First-principles data

According to SevenNet-0 (machine-learned potential), Cr₃CN [Cmcm] has a polycrystalline shear modulus in the Voigt-Reuss-Hill approximation of 77.88 GPa, a polycrystalline Young's modulus (Hill) of 215.2 GPa, a Poisson's ratio (Voigt–Reuss–Hill average) of 0.381, an isotropic aggregate VP of 7.732 km s⁻¹, a polycrystalline transverse sound velocity of 3.385 km s⁻¹ and a Debye temperature derived from elastic moduli of 549.2 K.